crystal & system & theory & remark & result \\
\hline
clean Ru(0001) & reaction HfCp2Cl2 → C10H9Cl2Hf* + H* (by C-H scission; HfCp2Cl2 = dichlorobis(cyclopentadienyl)hafnium) at a full inhibitor layer of acetylacetone (enol) (bound by Hacac → C5H7O2* + ½ H2; 2.5 per nm²), simulation cell cross-section 1.57 nm² & rev-vdW-DF2//r2SCAN+rVV10 & not checked against measurements; an unconfirmed saddle; the inhibitors move aside, over an unknown barrier & transition-state level, with the zero of energy at the separated reactants 0.94 eV; ΔE‡ (from the adsorbed state) 1.77 eV; TS energy on the inhibited surface relative to that on the uninhibited surface, each at its best site 2.54 eV \\
bare W(110) & reaction Zr(NMe2)4 → C8H23N4Zr* + H* (by C-H scission; Zr(NMe2)4 = tetrakis(dimethylamido)zirconium) at a full inhibitor layer of butanethiol (bound by BuSH → C4H9* + S* + ½ H2; 2.7 per nm²), less one molecule per cell,, 1.48 nm² cell & r2SCAN+rVV10 & not checked against measurements; other bonds change too; the top may be a constrained point on the way into the layer & transition-state level, with the zero of energy at the separated reactants -0.96 eV; TS energy on the inhibited surface relative to that on the uninhibited surface, each at its best site 2.82 eV \\
Cu2O(100) with 5.6 bridging OH per nm² (a model of copper's native oxide) & reaction O-H* + RuO4 → O* and (RuO4·H)*, 1.43 nm² cell & HSE06-D3(BJ)//r2SCAN+rVV10 & r2SCAN+rVV10 missed its lab check on barriers; its electronic state is in doubt & transition-state level, with the zero of energy at the separated reactants -0.85 eV \\
amorphous SiO$_{2}$ with 4.1 OH/nm² & reaction O-H* + MoO2Br2 → O-MoO2Br* + HBr at a full inhibitor layer of (dimethylamino)trimethylsilane (bound by SiMe3(NMe2) + H* → SiC3H9* + C2H7N; 2.8 per nm²), less one molecule per cell,, simulation cell cross-section 1.45 nm² & r2SCAN+rVV10 & not checked against measurements; one patch of a glass that a learned potential made; the slab has a lower form & transition-state level, with the zero of energy at the separated reactants 0.26 eV; ΔE‡ (from the adsorbed state) 0.80 eV; TS energy on the inhibited surface relative to that on the uninhibited surface, each at its best site 0.31 eV; E(adsorbed products) − E(separated reactants) -0.19 eV; net reaction energy with reactants and products at infinite separation 0.21 eV \\